Simulation summary

| compound | space group | case | functional | remark | E_form [eV] |
|---|---|---|---|---|---|
| AlIn6P6As | R3m | neutral In-site vacancy (site 4 of 6), 42-atom cell, μi = μi(pure element) | DFT (PBEsol) | doubtful: it relaxed to a cell whose proportions differ from the given one's by over 8% | 4.10 |
| Bi4Sb2Se3Te6 | P3m1 | neutral Bi-site vacancy (site 1 of 4), 45-atom cell, μi = μi(pure element) | r2SCAN+D3(BJ) | - | 3.01 |
| Sc4InGa3N8 | P3m1 | neutral N vacancy (site 3 of 8), 48-atom cell, from the pure elements | r2SCAN+rVV10 | - | 4.99 |
| Al3BN2P2 | P-4m2 | neutral B-site vacancy, 64-atom cell, μi = μi(pure element) | r2SCAN+D3(BJ) | - | 2.74 |
| Sc5CO5 | C2/m | neutral Sc interstitial, 33-atom cell, from the pure elements | TM | doubtful: it includes the strain energy of another functional's geometry | -0.92 |
| MgRuCoSi | F-43m | neutral Co-on-Ru antisite, 32-atom cell, from the pure elements | DFT-LDA | - | -0.21 |
| Zn4RhY | F-43m | neutral Rh-site vacancy, 24-atom cell, μi = μi(pure element) | HSE06 hybrid DFT | doubtful: it includes the strain energy of another functional's geometry | 3.71 |
| Ga3AlNAs3 | Pmm2 | neutral O interstitial, 32-atom cell, from the pure elements | DFT (PBEsol) | - | -2.22 |
| Fe5Pt6Ni | Cmmm | neutral Fe vacancy (site 2 of 3), 36-atom cell, from the pure elements | r2SCAN meta-GGA | - | 1.39 |
| Ga7InP2As6 | Cmm2 | neutral antisite As on the Ga sublattice (site 1 of 5), 32-atom cell, μi = μi(pure element) | mBEEF | doubtful: it includes the strain energy of another functional's geometry | 2.37 |
| Ag6BaP2 | P4/mmm | neutral P-site vacancy, 36-atom cell, μi = μi(pure element) | vdW-DF2 | doubtful: it includes the strain energy of another functional's geometry | -0.34 |
| Al3CoRh2 | P4/mmm | neutral Al-site vacancy (14-fold site), 24-atom cell, μi = μi(pure element) | r2SCAN meta-GGA | - | 3.37 |
| ZrTiPd14 | P4/mmm | neutral Pd vacancy (site 4 of 5), 32-atom cell, from the pure elements | optB88-vdW | doubtful: it includes the strain energy of another functional's geometry | 1.31 |
| AgLiCl2 | I-42d | neutral Cl-site vacancy, 32-atom cell, μi = μi(pure element) | HSE06 hybrid DFT | doubtful: it includes the strain energy of another functional's geometry | 3.44 |
| Sn3Zr2S10 | P-3m1 | neutral Sn-site vacancy (site 1 of 2), 45-atom cell, μi = μi(pure element) | DFT-LDA | doubtful: it includes the strain energy of another functional's geometry | 3.19 |
| In3Ga3Al2P8 | Pmm2 | neutral Al vacancy (site 1 of 2), 64-atom cell, from the pure elements | r2SCAN+D3(BJ) | - | 5.49 |
| TiTa3Nb2C3 | P3m1 | neutral C vacancy (site 1 of 3), 36-atom cell, from the pure elements | r2SCAN+rVV10 | doubtful: it includes the strain energy of another functional's geometry | 3.24 |
| Mo5Hf5Ge6 | P321 | neutral Mo-site vacancy (14-fold site), 32-atom cell, μi = μi(pure element) | optB88-vdW | doubtful: it includes the strain energy of another functional's geometry | 0.29 |
| PtY2Si3 | Fmmm | neutral Pt-site vacancy, 24-atom cell, μi = μi(pure element) | r2SCAN+SOC | doubtful: it includes the strain energy of another functional's geometry | 3.23 |
| Zr4Sc | C2/m | neutral Zr self-interstitial, 30-atom host supercell, Sc-rich regime | HSE06 hybrid DFT | doubtful: it includes the strain energy of another functional's geometry | 2.56 |
| NiLaO6At | P312 | neutral La self-interstitial, 27-atom cell, μi = μi(pure element) | HSE06 hybrid DFT | doubtful: it includes the strain energy of another functional's geometry | -6.32 |
| LaRh2CoGa4 | R-3m | neutral Rh interstitial, 32-atom cell, from the pure elements | MACE-MPA-0 (machine-learned potential) | - | -0.01 |
| IrV2C | P6_3/mmc | neutral O interstitial, 32-atom cell, μi = μi(pure element) | DFT (PBEsol) | doubtful | 0.55 |
| KMnSbI6 | P312 | neutral Sb-on-I antisite, 27-atom cell, from the pure elements | DFT (PBEsol) | - | 2.42 |